First-principles data

1. gas-phase reaction Ti(NMe2)4 + H2 → TiH(NMe2)3 + HNMe2: ωB97M-V//PBE0-D3(BJ) (remark: not checked against measurements) ΔH^‡ at 298 K for one step, referenced to isolated reactants 113.2 kJ/mol, ΔG‡ (298 K, 1 bar), one step, relative to separated reactants 155 kJ/mol, ΔG‡ (500 K, 1 bar), one step, relative to separated reactants 182 kJ/mol, ΔG‡ (700 K, 1 bar), one step, relative to separated reactants 209 kJ/mol
2. CH3N* → CH2N* + H* on the Si-terminated C54-TiSi2(111) surface: harmonic transition-state theory on rev-vdW-DF2 (remark: this method missed its lab check on barriers) log10 of the forward rate constant in s⁻¹ at 200 °C 2.2, log10 of the forward rate constant in s⁻¹ at 300 °C 4.0, log10 of the forward rate constant in s⁻¹ at 400 °C 5.3, base-10 logarithm of the per-site reverse rate constant in s⁻¹ at 300 °C and unit coverages 8.7
3. amorphous Ga-Zn mixed oxide with a molar Ga-to-Zn ratio of 5:1, Ga atom (bonded to 5 O; 3.21 Å from the defect) at an O vacancy (charge 0; the missing O was bonded to 3 Ga; nearest metals Ga at 1.4 Å, Ga at 1.5 Å, Ga at 2.1 Å, Ga at 3.2 Å and Ga at 3.3 Å): LAK on r²SCAN geometries (remark: such values missed their lab check; a learned potential made the glass) ⁷¹Ga quadrupole coupling constant (C_Q) 21.6 MHz
4. tungsten nickel boride (W2NiB2) (Immm), r2SCAN structure, axes a < b < c: r²SCAN + SOC + Boltzmann transport with a constant mean free path (remark: not checked against measurements) transverse Lorentz-force magnetoresistance Δρ/ρ (mean over three axes, B × MFP = 100 T nm) 2.6 %, transverse Lorentz-force magnetoresistance Δρ/ρ (mean over three axes, B × MFP = 1000 T nm) 100 %, orbital LMR at B × MFP = 100 T nm (mean of three axes) 0.90 %, orbital LMR at B × MFP = 1000 T nm (mean of three axes) 21 %
5. the aqueous equilibrium [Bi(H2O)8]³⁺ + SO4²⁻ ⇌ [Bi(SO4)(H2O)6]⁺ + 2 H2O, ligand, in any protonation state: sulfate: LC-ωPBE-D3(BJ)/SMD//B3LYP-D4 with no outer waters (remark: the same calculation in ωB97M-V/SMD missed its lab check; the method's mean absolute error on like measurements is 8.8 log units) binding constant expressed as log10 K at 25 °C 14.6
6. 4H-SiC (P63mc), interstitial Ti, 4H polytype, charge +2, spin 1, about C3v symmetry: r²SCAN on HSE06 geometries total net spin on carbon atoms 0.55 electrons, total net spin on silicon atoms 0.36 electrons, total net spin on titanium atoms 1.09 electrons
7. breakup of the free ReO(OH)⁻ ion into separated ReO and OH⁻ fragments: ωB97M-V//ωB97X-D3(BJ) (remark: not checked against measurements; a ground state's spin is unsure; lacks the spin-orbit correction) dissociation energy D_0 4.90 eV
8. tetragonal (P42/nmc) Hf0.5Zr0.5O2, clamped to the polar phase's (111) plane at 0% biaxial strain, in its own lowest orientation, one quasi-random Hf16Zr16O64 cell: LDA (remark: the same calculation in r2SCAN+rVV10 missed its lab check; functionals disagree widely) mean strain-clamped static permittivity, electronic plus ionic 47.3, strain-clamped static relative permittivity normal to the film, c axis at about 55° to the normal 48.3, ε_min^S (static, smallest principal value) 19.0, second-largest principal static permittivity at constant strain 56.9, maximum principal value of the clamped static dielectric tensor (constant strain) 65.8